| Compound | Symmetry | Method | E_f [eV/atom] |
|---|---|---|---|
| Mo3 Ta5 | P2/m | r2SCAN meta-GGA | -0.2 |
| Ti5NbRu4 | P4/mmm | r2SCAN meta-GGA | -0.7 |
| Ga4 Pd1 Pt3 Sr2 | P-4m2 | r2SCAN meta-GGA | -0.9 |
| ZrTi3Zn | P-1 | r2SCAN meta-GGA | -0.1 |
| HfMoZn4 | F-43m | r2SCAN meta-GGA | -0.2 |
| Cs2 Se2 Te1 Tl2 | C2/m | r²SCAN+rVV10 | -0.8 |
| Cl6 H4 N1 Re1 | C2/c | r²SCAN+rVV10 | -0.8 |
| Na2RuBr6 | P21/c | r²SCAN+rVV10 | -1.0 |
| Fe1 Ga1 Rh4 Zn2 | P4/mmm | r2SCAN meta-GGA | -0.5 |
| Au1 Bi2 Sb2 Sr4 | C2/m | r²SCAN+rVV10 | -0.9 |
| Cl2 F1 O1 Tl5 | Cmc2_1 | r²SCAN+rVV10 | -1.1 |
| Er1 N3 Tb2 | P-3m1 | r2SCAN meta-GGA | -2.0 |